compound  symmetry  case  functional  remark  volume change [%]
tetragonal Al₂ScLaO₆  P4/mmm  at 6 gigapascals  DFT-r2SCAN  -  -2.569
rhombohedral SiCl₃  R-3  at 0.5 gigapascals  HSE06+D3  -  -7.496
hexagonal Cu₆TaTi₂  P6/mmm  at 3 gigapascals  DFT-r2SCAN  -  -1.760
tetragonal Nb₄Ba₂LiNaO₁₂  I4/mmm  at 6 gigapascals  DFT-r2SCAN  -  -3.790
MnRu2Li  R-3m  at 3 GPa  DFT-PBEsol  -  -1.364
Ge2HgS2Te  P-3m1  at 3 GPa  DFT-r2SCAN  -  -4.133
AgPt7  R-3m  at 7.5 GPa  DFT-r2SCAN  -  -2.812
triclinic C₃₈H₄₀Cl₆N₆O₂S₂  P-1  at 1 gigapascals  rVV10  doubtful  -6.072
COS  R3m  at 1 GPa  HSE06+D3  -  -12.76
Y3C  R-3m  at 0.5 GPa  DFT-r2SCAN  -  -0.895
In3Ag2Co2Sb3  P3m1  at 2 GPa  DFT-r2SCAN  -  -2.469
tetragonal GaIn₃As₄  I4/mmm  at 0.5 gigapascals  DFT-r2SCAN  -  -0.672
tetragonal NbTiPbBaO₆  I4/mmm  at 3 gigapascals  DFT-r2SCAN  -  -1.560
MgYCu2  P63/mmc  at 20 GPa  DFT-r2SCAN  -  -16.55
TlSe-type GaInSe₂  -  at 0.5 gigapascals  DFT-r2SCAN  -  -1.664
Pb2SnSiSb4  I-4  at 3 GPa  DFT-r2SCAN  -  -4.958